{"compound": "Ba₂GeNAs", "space_group": "P2₁/m, no. 11", "system": "neutral V_{Ba} (3-fold site), 40-atom host supercell", "method": "DFT-r2SCAN", "average outward movement of the atoms coordinating the defect site [Å]": 0.302, "maximum host-atom displacement [Å]": 0.357}
{"compound": "LaFeSi2", "space_group": "P21/m", "method": "DFT-r2SCAN", "unit-cell edge length a [Å]": 4.398, "length of lattice vector b [Å]": 4.090, "c-axis lattice parameter [Å]": 8.188, "volumetric mass density [g/cc]": 5.840, "average nearest-neighbor distance ⟨dNN⟩ [Å]": 2.488, "mean bond length at the Si site for 3-fold coordination [Å]": 2.409}
{"compound": "Sn₄SeSTe₂", "space_group": "Pm, no. 6", "method": "PET-MAD-S 1.6 (machine-learned potential)", "polycrystalline shear wave velocity [km/s]": 1.440, "elastic-constant Debye temperature TD [K]": 152.7}
{"compound": "Sn₇GeSi₆", "space_group": "R3m, no. 160", "method": "DFT-r2SCAN", "unit-cell edge length a [Å]": 4.249, "c-axis lattice parameter [Å]": 73.64}
{"compound": "ScRbS₂(112̄0)", "space_group": "R3̄m, no. 166", "system": "9.5-Å-thick slab", "method": "DFT-PBEsol", "ionization potential (IP) [eV]": 4.22}
{"compound": "PdRh₈", "space_group": "I4/mmm, no. 139", "method": "DFT-HSE06", "remark": "doubtful: it includes the strain energy of another functional's geometry", "formation energy from the elements [eV per atom]": 0.04}
{"compound": "RbCaCl3", "space_group": "R3c", "method": "PBEsol+D3", "theoretical band gap Eg [eV]": 5.19}
{"compound": "ordered Sn₀.₅Ge₀.₅Se", "space_group": "P2₁/m, no. 11", "system": "two-dimensional (2D) nanosheet, thickness 1 layer", "method": "HISS", "electron affinity [eV]": 3.23}
{"compound": "K4AuCuP2", "space_group": "C2/m", "method": "DFT-PBEsol", "elastic-constant Debye temperature TD [K]": 204.2}
{"compound": "Cu₅Co₃", "space_group": "Fmmm, no. 69", "method": "rMS-RPBEl", "density of states within about 0.4 eV of the Fermi energy [states/eV per atom]": 0.619, "spin polarization ratio near the Fermi energy [%]": -51.50, "largest local magnetic moment (spin contribution) [Bohr magnetons]": 1.823}
{"compound": "ordered Ga₀.₇₅Al₀.₂₅Sb", "space_group": "P4̄m2, no. 115", "system": "neutral Gaᵢ, 32-site supercell, all Δμ = 0 relative to the elemental phases", "method": "N12", "remark": "doubtful: it includes the strain energy of another functional's geometry", "formation enthalpy [eV]": 1.25}
{"compound": "Bi₂ZnRb₂Cs₂", "space_group": "R3̄m, no. 166", "method": "DFT-HSE06", "remark": "doubtful", "hole eff. mass (directional harmonic avg.) [mₑ]": 1.224}
{"compound": "ordered In₀.₇₅Ga₀.₂₅Se", "space_group": "P3m1, no. 156", "system": "Pb_{Ga}, 1/4 substitution", "method": "DFT (LDA)", "remark": "doubtful: it includes the strain energy of another functional's geometry", "substitution energy [eV]": 1.15}
{"compound": "Sn₂RuLa₆(101̄0)", "space_group": "P6̄2m, no. 189", "system": "21.8-Å-thick slab", "method": "optB88-vdW", "WF [eV]": 2.64}
{"compound": "V₂TiTa₃C₆", "space_group": "P3m1, no. 156", "system": "Ge_{C} (site 2 of 6), 1/24 substitution", "method": "optB86b-vdW", "remark": "doubtful: it includes the strain energy of another functional's geometry", "substitution energy [eV]": 3.97}
{"compound": "InPd₃(311)", "space_group": "Pm3̄m, no. 221", "system": "6.0-Å-thick slab", "method": "r2SCAN+SOC", "density of states within about 0.2 eV of the Fermi energy [states/eV per atom]": 0.566}